Simulation summary

Within PBE0@PBE, a neutral Sn vacancy in a sheet of ZrSn2S6 (27-atom cell) is found to have a calculated largest eigenvalue gap in the neighborhood of the Fermi level of 2.638 eV and a calculated HOMO-LUMO gap of 2.638 eV.
The neutral niobium vacancy (V$_{\mathrm{Nb}}$) in TiNbSi$_{4}$ (Amm2) (30-atom cell, from the pure elements) was studied in vdW-DF-cx (remark: doubtful: it includes the strain energy of another functional's geometry), where its E$_{form}$ equals 1.9 eV.
Within EAM (force field), the (111) surface of Cu (Fm-3m) (10.5 Å film) is found to have a γ$_{surf}$ of 1.5 J/m^2. Measurements on Cu (Fm-3m) find a mean surface energy of 1.6 J/m² (solid just below melting point, approximate).
CoCu2 (I4/mmm) was studied in DFT (r2SCAN), where its density of states within about 0.2 eV of the Fermi energy equals 0.663 states/eV per atom, its Fermi-surface average of v$_{F}$ equals 4.089 10⁵ m/s, its spin polarisation of the electronic states near the Fermi level equals -59.44 % and its maximum local spin moment equals 1.847 μ_B.
HfS2 (P63/mmc) was studied in MACE-MPA-0 (machine-learned potential) (remark: doubtful: it includes the strain energy of another functional's geometry), where its formation energy from the elements equals -1.4 eV per atom.
Within HSE06@PBE, the (110) surface of ZrSiO4 (I41/amd) (9.3 Å film) is found to have an EA of 2.6 eV.
The (100) surface plane of MnP-type PtSi (5.6 Å film) was studied in DFT-PBEsol, where its electron work function equals 5.1 eV. In experiments on PtSi (Pnma), the work function is 5.4 eV (approximate mid-value of reported values).
Within DFT-PBE, the (001) surface of MnP-type ZrTe (Pnma) (10.5 Å film) is found to have an electron work function of 3.8 eV.
Within DFT-PBEsol, Fe$_{2}$Co$_{3}$Ga (P4/mmm) (remark: without LO-TO splitting) is found to have a top zone-centre optical mode of 296 cm^-1.
Within SevenNet-0 (machine-learned potential), Cs3RbLi2In2Cl12 (R3m) is found to have a volume of 29 Å3/atom.
The (001) surface plane of Ta$_{2}$NbSi$_{6}$ (C222) (13.2 Å film) was studied in DFT-PBE, where its electron work function equals 4.2 eV.
Na$_{4}$CuPdF$_{8}$ (P$\bar{1}$) was studied in DFT (r2SCAN) (remark: doubtful), where its reciprocal of the direction-averaged inverse hole effective mass equals 2.768 m_e.
The (110) surface plane of chalcopyrite MgSiN$_{2}$ (6.5 Å film) was studied in DFT-PBEsol, where its average distance from each atom to its closest neighbor equals 1.779 Å, its extent of the slab's atomic coordinates along the surface normal equals 5.292 Å and its minimum atomic pair distance r$_{min}$ equals 1.644 Å.
Titanium substituting for gallium (Ti$_{\mathrm{Ga}}$) in InGaS$_{3}$ (Cm) (25% Ti) was studied in DFT-PBE, where its unit-cell parameter a equals 13.07 Å, its b equals 3.893 Å, its c-axis lattice parameter equals 5.612 Å, its doped-site bond distance d$_{avg}$, averaged over the 4 nearest neighbours equals 2.345 Å and its relative change in volume per atom equals 1.905 %.
Within revTPSS, lead substituting for scandium (Pb$_{\mathrm{Sc}}$) in a sheet of ScSbTe$_{3}$ (1 in 4) (remark: doubtful) is found to have a net spin magnetic moment per cell of 0.333 μ_B and a maximum local spin moment of 0.034 μ_B.
Within DFT (r2SCAN), the (010) surface plane of PdAuSn$_{8}$ (C222) (5.8 Å film) (remark: doubtful) is found to have a density of states within about 0.2 eV of the Fermi energy of 0.164 states/eV per atom.